Computed values

## PdCuZn2 (Pmmn), (001) surface
RPBE results
E_ads(O) from RPBE: 0.69 eV
*CO adsorption energy ΔE from RPBE: -0.38 eV
RPBE adsorption energy difference ΔE_O − ΔE_CO: 1.07 eV

## Pd4Se (Cmcm, #63), (010) surface plane
RPBE results
E_ads(O) from RPBE: 2.25 eV
*OOH adsorption energy ΔE from RPBE: 4.68 eV
RPBE adsorption energy difference ΔE_O − ΔE_OOH: -2.43 eV

## InPt2Zr2 (P4/mbm, #127), (201) surface plane
RPBE results
E_ads(O) from RPBE: -1.54 eV

## IrTe2 (P-3m1, #164), (0001) surface plane
RPBE results
E_ads(O) from RPBE: 2.01 eV
*OH adsorption energy ΔE from RPBE: 0.83 eV
RPBE adsorption energy difference ΔE_O − ΔE_OH: 1.18 eV

## Rh3Te8 (R-3, #148), (02-21) surface plane
RPBE results
E_ads(O) from RPBE: 1.62 eV
*CO adsorption energy ΔE from RPBE: -0.92 eV
RPBE adsorption energy difference ΔE_O − ΔE_CO: 2.54 eV

## Au3Ag4Pd2 (C2/m, #12), (001) surface plane
RPBE results
E_ads(O) from RPBE: 2.46 eV
*OOH adsorption energy ΔE from RPBE: 4.33 eV
RPBE adsorption energy difference ΔE_O − ΔE_OOH: -1.87 eV

## CrV3B4 (Amm2, #38), (001) surface plane
RPBE results
E_ads(O) from RPBE: -1.50 eV

## Rh7Si6Te8 (P21/c, #14), (100) surface plane
RPBE results
E_ads(O) from RPBE: 0.60 eV
*CO adsorption energy ΔE from RPBE: -0.95 eV
RPBE adsorption energy difference ΔE_O − ΔE_CO: 1.55 eV

## W (Im-3m, #229), (110) surface plane
RPBE results
E_ads(O) from RPBE: -1.52 eV

## BiPt2Sb (P-6m2, #187), (11-20) surface plane
RPBE results
E_ads(O) from RPBE: 1.54 eV
*OH adsorption energy ΔE from RPBE: 0.55 eV
RPBE adsorption energy difference ΔE_O − ΔE_OH: 0.99 eV

## Pd4Sb (I4/m, #87), (121) surface plane
RPBE results
E_ads(O) from RPBE: 1.74 eV
*OH adsorption energy ΔE from RPBE: 0.85 eV
RPBE adsorption energy difference ΔE_O − ΔE_OH: 0.89 eV

## Ag2GeTe3 (Imm2, #44), (010) surface plane
RPBE results
remark: relaxed again to a volume 10% larger than its try's
E_ads(O) from RPBE: 1.48 eV
RPBE adsorption energy difference ΔE_O − ΔE_OOH: -2.94 eV
*OOH adsorption energy ΔE from RPBE: 4.42 eV